Computed values

Compound  Space group  System  Method  Remark  Surface energy γ [J m-2]
WPd₁₂  Im3̄, No. 204  (001) face, 3.7 Å film  BLYP  doubtful: it includes the strain energy of another functional's geometry  1.18
Mg2Pt3Pd8  P-1  (010) surface, 11.8 Å film  PET-MAD-S 1.6 (machine-learned potential)  -  1.74
BeCu2I4  I-42m  (101) surface, 5.3 Å film  WC  doubtful: it includes the strain energy of another functional's geometry  0.11
TaNb₂  I4/mmm, No. 139  (001) face, 19.7 Å film  LDA  doubtful: it includes the strain energy of another functional's geometry  2.61
Mg2STe  I-42d  (110) surface, 6.4 Å film  TPSS  doubtful: it includes the strain energy of another functional's geometry  0.44
Na₂HgF₄  C2/m, No. 12  (010) face, 6.8 Å film  PBEsol  -  0.38
Y₂SnTe₄  C2/m, No. 12  (001) face, 6.8 Å film  PBEsol  -  0.94
Pt₄Pd₅Ge₄  I4/m, No. 87  (101) face, 7.4 Å film  r2SCAN  -  1.14
Mg₆ZnIn₂  P6̄2m, No. 189  (101̄0) face, 7.0 Å film  r2SCAN  -  0.67
V11Ru  Immm  (001) surface, 12.5 Å film  r2SCAN+SOC  doubtful: it includes the strain energy of another functional's geometry  2.87
In₂HfSiO₇  Cm, No. 8  (010) face, 8.8 Å film  SevenNet-l3i5+D3(BJ) (machine-learned potential)  -  1.17
Ta₃V₂Mo₃  Immm, No. 71  (010) face, 4.5 Å film  PBEsol  -  2.90
PdNi₄  I4/mmm, No. 139  (100) face, 8.9 Å film  r2SCAN  -  2.12
Sc4IrNi2  R-3m  (0001) surface, 21.5 Å film  mBEEF  doubtful: it includes the strain energy of another functional's geometry  0.99
CsZnAs  C2/m, No. 12  (010) face, 10.4 Å film  r2SCAN+SOC  doubtful: it includes the strain energy of another functional's geometry  0.47
ZrTiPdIn  P4mm, No. 99  (110) face, 6.4 Å film  rev-vdW-DF2  doubtful: it includes the strain energy of another functional's geometry  1.52
Cs₃VO₂S₂  Imm2, No. 44  (100) face, 16.3 Å film  PBEsol+U  doubtful: it includes the strain energy of another functional's geometry  0.09
Sc₃Rh₂PdGa₃  P6̄2m, No. 189  (101̄0) face, 18.6 Å film  r2SCAN+SOC  doubtful: it includes the strain energy of another functional's geometry  1.80
Sc3Zn7Ga2  C2/m  (100) surface, 8.5 Å film  MACE-MPA-0 (machine-learned potential)  -  1.07
YLuO₃  R3c, No. 161  (112̄0) face, 5.7 Å film  WC  doubtful: it includes the strain energy of another functional's geometry  1.23
MoCo₈  I4/mmm, No. 139  (001) face, 3.5 Å film  EAM (force field)  -  2.10
Zn₂InSb₂  P3̄m1, No. 164  (101̄1) face, 13.4 Å film  r2SCAN  -  0.33
La₂ZnPtO₆  R3̄, No. 148  (112̄0) face, 11.4 Å film  WC  doubtful: it includes the strain energy of another functional's geometry  1.39
LiCaAs  Pnma  (001) surface, 3.9 Å film  HSE06  -  0.74